Calculations on SiSn in P63mc (+3% biaxial strain in the (0001) plane, other dimensions held) with PBEsol yield an energy relative to the unstrained cell of 20.78 meV/atom and a mean in-plane stress, positive in tension of 3.970 GPa.

With r2SCAN+SOC, we obtain for PdSe₂ (palladium diselenide) in Pa3̄, cubic (sheared by +1.8% between the [110] and [001] axes) an energy relative to the unstrained cell of 0.604 meV/atom and a shear stress of 0.523 GPa.

With PET-MAD-S 1.6 (machine-learned potential), we obtain for Ni₃AgSb₂Bi in Cm, monoclinic (uniaxial strain ∥ [001]: +0.75%) an energy relative to the unstrained cell of 0.291 meV/atom and a uniaxial stress, positive in tension of 0.690 GPa.

With MACE-MPA-0 (machine-learned potential), we obtain for LaY3Ag4O4 in I4mm (+2% biaxial strain in the (100) plane, other dimensions held) an energy relative to the unstrained cell of 7.297 meV/atom and a mean in-plane stress, positive in tension of 2.873 GPa.

Calculations on Zr₅SSe₉ in P3m1, trigonal ((0001)-plane biaxial strain: -3%, cell clamped out of plane) with r2SCAN+D3(BJ) (remark: doubtful: two programs disagree under rVV10) yield an energy relative to the unstrained cell of 22.05 meV/atom.

With PBEsol, we obtain for tetragonal lanthanum vanadate (uniaxial strain ∥ [100]: +2%) an energy relative to the unstrained cell of 2.961 meV/atom and a uniaxial stress, positive in tension of 3.176 GPa.

Calculations on Ti₆NbAl₅ in Cmmm, orthorhombic (+1.6% isotropic strain within the (010) plane) with PET-OMAD-S (machine-learned potential) yield an energy relative to the unstrained cell of 5.642 meV/atom and a mean in-plane stress, positive in tension of 3.399 GPa.

Calculations on Sr₂Ni₂SnSi₃ in Cm, monoclinic (+1.5% [100] uniaxial strain, lateral dimensions fixed) with MACE-MPA-0 (machine-learned potential) yield an energy relative to the unstrained cell of 1.610 meV/atom and a uniaxial stress, positive in tension of 1.676 GPa.

Calculations on Mg₃BN₃ (magnesium boron nitride) in P4/mmm, tetragonal (+1.5% isotropic strain within the (100) plane) with r²SCAN yield an energy relative to the unstrained cell of 4.648 meV/atom and a mean in-plane stress, positive in tension of 4.841 GPa.

With MACE-MPA-0 (machine-learned potential), we obtain for SrLa2SnO6 in R3 (+2% biaxial strain in the (0001) plane) an energy relative to the unstrained cell of 8.778 meV/atom and a mean in-plane stress, positive in tension of 4.274 GPa.

Calculations on VPd₃ in P6₃/mmc, hexagonal (-0.75% isotropic strain within the (0001) plane) with rVV10 yield an energy relative to the unstrained cell of 1.745 meV/atom and a mean in-plane stress, positive in tension of -2.565 GPa.

Calculations on defect chalcopyrite manganese gallium selenide (uniaxial strain ∥ [001]: +0.5%) with MACE-MPA-0 (machine-learned potential) yield an energy relative to the unstrained cell of 0.066 meV/atom and a uniaxial stress, positive in tension of 0.165 GPa.

Calculations on Rb₂CaMgSb₂ in P4̄m2, tetragonal (+1% [001] uniaxial strain, lateral dimensions fixed) with r²SCAN yield an energy relative to the unstrained cell of 0.336 meV/atom and a uniaxial stress, positive in tension of 0.307 GPa.

Calculations on HfVMo2N4 in P3m1 (+1% biaxial strain in the (0001) plane, other dimensions held) with SevenNet-0 (machine-learned potential) yield an energy relative to the unstrained cell of 4.340 meV/atom and a mean in-plane stress, positive in tension of 6.610 GPa.

Calculations on Ti₄InAs₃ in P6₃/mmc, hexagonal (+1% isotropic strain within the (112̄0) plane) with PET-OMat-S (machine-learned potential) yield an energy relative to the unstrained cell of 1.436 meV/atom and a mean in-plane stress, positive in tension of 1.246 GPa.

Calculations on 2H delafossite copper aluminum oxide (sheared by +6.75% between the [11̄00] and [0001] axes) with PBEsol+D3(BJ) yield an energy relative to the unstrained cell of 4.764 meV/atom and a shear stress of 2.312 GPa.

With PET-OMAD-S (machine-learned potential), we obtain for LaTaO4 in Pbca (-1.2% biaxial strain in the (001) plane) (remark: doubtful) an energy relative to the unstrained cell of 4.239 meV/atom and a mean in-plane stress, positive in tension of -4.184 GPa.

Calculations on Mg2CdZnO4 in Pm (+1.6% uniaxial strain along [100]) with PBEsol+D3 yield an energy relative to the unstrained cell of 0.828 meV/atom and a uniaxial stress, positive in tension of 1.319 GPa.

Calculations on hexagonal lanthanum oxide in P3̄m1, trigonal (sheared by +4.5% between the [11̄00] and [0001] axes) with PBEsol yield an energy relative to the unstrained cell of 6.622 meV/atom and a shear stress of 2.965 GPa.

With PET-OMat-S (machine-learned potential), we obtain for Ag₃LaGa₂O₆ in C2/m, monoclinic (+2% [100] uniaxial strain, lateral dimensions fixed) an energy relative to the unstrained cell of 2.811 meV/atom and a uniaxial stress, positive in tension of 3.032 GPa.

Calculations on Na₂AgTl₃S₆ in C2/m, monoclinic ((001)-plane biaxial strain: +2.25%, cell clamped out of plane) with r²SCAN yield an energy relative to the unstrained cell of 8.192 meV/atom and a mean in-plane stress, positive in tension of 2.537 GPa.

With PET-OMat-S (machine-learned potential), we obtain for NdNi4Cu in Cmmm (-0.75% biaxial strain in the (001) plane) an energy relative to the unstrained cell of 1.191 meV/atom and a mean in-plane stress, positive in tension of -1.822 GPa.

With PET-OMat-S (machine-learned potential), we obtain for InGa₂AlAs₄ in Pm, monoclinic (uniaxial strain ∥ [100]: -1.5%) an energy relative to the unstrained cell of 1.575 meV/atom and a uniaxial stress, positive in tension of -1.317 GPa.

Calculations on ZrTi₂N₃ in I4/mmm, tetragonal (uniaxial strain ∥ [110]: -2.25%) with PBEsol (remark: doubtful) yield an energy relative to the unstrained cell of 9.406 meV/atom.